Simulation summary

ScRhGe (#189), DFT-r2SCAN optimised crystal structure; LAK; mean Fermi velocity 6.31 ×10⁵ m/s
Rh8Zn5B4 (#65), r2SCAN-relaxed structure, c < a < b; r2SCAN meta-GGA; mean Fermi velocity 5.89 ×10⁵ m/s
SrAu2 (Imma), r2SCAN structure, axes a < b < c; HSE06 hybrid DFT; mean Fermi velocity 9.83 ×10⁵ m/s
half-Heusler MgPtSb, DFT-r2SCAN optimised crystal structure; DFT (PBEsol); mean Fermi velocity 8.75 ×10⁵ m/s
tetratin triphosphide (#166), DFT-r2SCAN optimised crystal structure; LAK; mean Fermi velocity 9.23 ×10⁵ m/s
SrPd2Bi2 (#11), r2SCAN-relaxed structure, b < a < c; HSE06 hybrid DFT (remark: without dispersion, so weakly bound layers or chains may lie too far apart); mean Fermi velocity 7.03 ×10⁵ m/s
YNiAl2 (#63), after r2SCAN structural relaxation, unit cell with a < c < b; LAK; mean Fermi velocity 5.68 ×10⁵ m/s
SrPb3 (#221), DFT-r2SCAN optimised crystal structure; r2SCAN meta-GGA (remark: the lattice has imaginary phonons at 295 K in one or more functionals); mean Fermi velocity 9.70 ×10⁵ m/s
CsCu4S3 (#123), DFT-r2SCAN optimised crystal structure; DFT (PBEsol); mean Fermi velocity 2.52 ×10⁵ m/s
Sc3TlB (#221), DFT-r2SCAN optimised crystal structure; DFT (PBEsol); mean Fermi velocity 2.58 ×10⁵ m/s
Chevrel phase InMo6Se8, DFT-r2SCAN optimised crystal structure; LAK; mean Fermi velocity 1.77 ×10⁵ m/s
TlMo6Se8 (#148), DFT-r2SCAN optimised crystal structure; r2SCAN meta-GGA; mean Fermi velocity 1.64 ×10⁵ m/s
YPdPb (#189), DFT-r2SCAN optimised crystal structure; HSE06 hybrid DFT; mean Fermi velocity 6.07 ×10⁵ m/s
K3Au5In (Imma), r2SCAN structure, axes a < c < b; r2SCAN meta-GGA; mean Fermi velocity 5.48 ×10⁵ m/s
C15 HfMo2, DFT-r2SCAN optimised crystal structure; LAK; mean Fermi velocity 6.67 ×10⁵ m/s
Pd5Cu5B2 (#216), DFT-r2SCAN optimised crystal structure; LAK; mean Fermi velocity 4.49 ×10⁵ m/s
MgPt5P (P4/mmm), r2SCAN structure; HSE06 hybrid DFT; mean Fermi velocity 7.48 ×10⁵ m/s
barium metal-I, DFT-r2SCAN optimised crystal structure; r2SCAN meta-GGA (remark: the structure isn't fully relaxed); mean Fermi velocity 4.36 ×10⁵ m/s
Mg3In (R-3m), r2SCAN structure; HSE06 hybrid DFT; mean Fermi velocity 10.3 ×10⁵ m/s
hexagonal tungsten carbide, DFT-r2SCAN optimised crystal structure; HSE06 hybrid DFT; mean Fermi velocity 6.74 ×10⁵ m/s
SrPt2As2 (P4/nmm), r2SCAN structure; r2SCAN meta-GGA; mean Fermi velocity 5.54 ×10⁵ m/s
YIrSi3 (I4mm), r2SCAN structure; r2SCAN meta-GGA; mean Fermi velocity 7.21 ×10⁵ m/s
Y2ReC2 (#62), r2SCAN-relaxed structure, b < a < c; DFT (PBEsol); mean Fermi velocity 3.31 ×10⁵ m/s
In3S4 (#227), DFT-r2SCAN optimised crystal structure; DFT (PBEsol); mean Fermi velocity 5.99 ×10⁵ m/s